DFT results

Pr3ZrSb5 (P63/mcm) by r2SCAN, for the best-conducting or the mean polarisation (remark: above a zero of ε1 at 1.14 eV that is too damped to count) → lowest plasmon energy (best-conducting or mean polarization) 14.93 eV
ScPdGe (P-62m) by r2SCAN+rVV10, for the best-conducting or the mean polarisation (remark: above a zero of ε1 at 1.59 eV that is too damped to count) → lowest plasmon energy (best-conducting or mean polarization) 16.10 eV
In8S (I4/mmm) by r2SCAN, for the best-conducting or the mean polarisation → lowest plasmon energy (best-conducting or mean polarization) 11.73 eV
Zr5N6 (C2/m) by r2SCAN, for the best-conducting or the mean polarisation → lowest plasmon energy (best-conducting or mean polarization) 1.95 eV
Mg2Pd3In3 (R-3m) by r2SCAN, for the best-conducting or the mean polarisation → lowest plasmon energy (best-conducting or mean polarization) 12.27 eV
HfTa3Ga2 (Fmm2) by r2SCAN, for the best-conducting or the mean polarisation (remark: above a zero of ε1 at 2.26 eV that is too damped to count) → lowest plasmon energy (best-conducting or mean polarization) 19.11 eV
BaAlGeF (P4/nmm) by r2SCAN, for the best-conducting or the mean polarisation → lowest plasmon energy (best-conducting or mean polarization) 0.50 eV
G-phase Hf6Ni16Ge7 by r2SCAN, for the best-conducting or the mean polarisation (remark: above a zero of ε1 at 1.53 eV that is too damped to count) → lowest plasmon energy (best-conducting or mean polarization) 19.06 eV
Hf2S (P63/mmc) by r2SCAN, for the best-conducting or the mean polarisation (remark: above a zero of ε1 at 0.55 eV that is too damped to count) → lowest plasmon energy (best-conducting or mean polarization) 19.60 eV
Sc4SbTe3 (I4/mmm) by r2SCAN, for the best-conducting or the mean polarisation (remark: above a zero of ε1 at 1.47 eV that is too damped to count) → lowest plasmon energy (best-conducting or mean polarization) 16.56 eV
NaSrB12 (Fm-3m) by r2SCAN, for the best-conducting or the mean polarisation → lowest plasmon energy (best-conducting or mean polarization) 1.67 eV
Cu2Te3 (Pmma), wavelength: 633, thickness: 10 by r2SCAN, for the best-conducting or the mean polarisation (remark: above a zero of ε1 at 1.58 eV that is too damped to count) → lowest plasmon energy (best-conducting or mean polarization) 16.35 eV
Y2SbSe (Pmmn) by r2SCAN, for the best-conducting or the mean polarisation (remark: above a zero of ε1 at 1.43 eV that is too damped to count) → lowest plasmon energy (best-conducting or mean polarization) 15.42 eV
ZrIrGe (Pnma), wavelength: 633, thickness: 10 by r2SCAN, for the best-conducting or the mean polarisation (remark: above a zero of ε1 at 0.82 eV that is too damped to count) → lowest plasmon energy (best-conducting or mean polarization) 20.76 eV
Ti2CN (Imma) by r2SCAN, for the best-conducting or the mean polarisation (remark: above a zero of ε1 at 1.79 eV that is too damped to count) → lowest plasmon energy (best-conducting or mean polarization) 12.32 eV
CuAu-I-type MnPt by r2SCAN, for the best-conducting or the mean polarisation (remark: above a zero of ε1 at 0.41 eV that is too damped to count) → lowest plasmon energy (best-conducting or mean polarization) 21.71 eV
Heusler Cu2TiAl by r2SCAN, for the best-conducting or the mean polarisation (remark: above a zero of ε1 at 0.92 eV that is too damped to count) → lowest plasmon energy (best-conducting or mean polarization) 15.44 eV
Sc6Te2Se (C2/m) by r2SCAN, for the best-conducting or the mean polarisation (remark: above a zero of ε1 at 0.47 eV that is too damped to count) → lowest plasmon energy (best-conducting or mean polarization) 16.19 eV
Nd5CuBi3 (P63/mcm) by r2SCAN, for the best-conducting or the mean polarisation (remark: above a zero of ε1 at 1.36 eV that is too damped to count) → lowest plasmon energy (best-conducting or mean polarization) 13.59 eV
Ni8P3 (R-3c) by r2SCAN+rVV10, for the best-conducting or the mean polarisation (remark: above a zero of ε1 at 0.85 eV that is too damped to count) → lowest plasmon energy (best-conducting or mean polarization) 22.01 eV
Mn2B3 (Cmcm) by r2SCAN, for the best-conducting or the mean polarisation (remark: above a zero of ε1 at 0.89 eV that is too damped to count) → lowest plasmon energy (best-conducting or mean polarization) 23.74 eV
HfNi2Si3 (I4/mmm) by r2SCAN, for the best-conducting or the mean polarisation (remark: above a zero of ε1 at 1.12 eV that is too damped to count) → lowest plasmon energy (best-conducting or mean polarization) 19.95 eV
A15-type V3Ge by r2SCAN, for the best-conducting or the mean polarisation (remark: above a zero of ε1 at 0.82 eV that is too damped to count) → lowest plasmon energy (best-conducting or mean polarization) 20.47 eV
Y4P3S (R-3m) by r2SCAN+rVV10, for the best-conducting or the mean polarisation → lowest plasmon energy (best-conducting or mean polarization) 1.27 eV
LaZnSn (P63/mmc) by r2SCAN, for the best-conducting or the mean polarisation (remark: above a zero of ε1 at 0.29 eV that is too damped to count) → lowest plasmon energy (best-conducting or mean polarization) 12.68 eV
ThCr2Si2-type PrNi2As2 (I4/mmm) by r2SCAN, for the best-conducting or the mean polarisation (remark: above a zero of ε1 at 2.43 eV that is too damped to count) → lowest plasmon energy (best-conducting or mean polarization) 17.01 eV
HoAu3Ga7 (R-3c) by r2SCAN, for the best-conducting or the mean polarisation (remark: above a zero of ε1 at 0.71 eV that is too damped to count) → lowest plasmon energy (best-conducting or mean polarization) 14.67 eV
Nb2B3 (Cmcm) by r2SCAN, for the best-conducting or the mean polarisation (remark: above a zero of ε1 at 2.97 eV that is too damped to count) → lowest plasmon energy (best-conducting or mean polarization) 23.54 eV
NbTe5 (Cmcm) by r2SCAN, for the best-conducting or the mean polarisation (remark: above a zero of ε1 at 1.41 eV that is too damped to count) → lowest plasmon energy (best-conducting or mean polarization) 17.85 eV
FeTi6N4 (Cmcm) by r2SCAN+rVV10, for the best-conducting or the mean polarisation (remark: above a zero of ε1 at 1.56 eV that is too damped to count) → lowest plasmon energy (best-conducting or mean polarization) 12.26 eV
Nb4AlC2 (P63/mmc), wavelength: 633, thickness: 10 by r2SCAN, for the best-conducting or the mean polarisation (remark: above a zero of ε1 at 0.92 eV that is too damped to count) → lowest plasmon energy (best-conducting or mean polarization) 18.71 eV
MnCoGa (P3m1) by r2SCAN, for the best-conducting or the mean polarisation (remark: above a zero of ε1 at 0.44 eV that is too damped to count) → lowest plasmon energy (best-conducting or mean polarization) 16.36 eV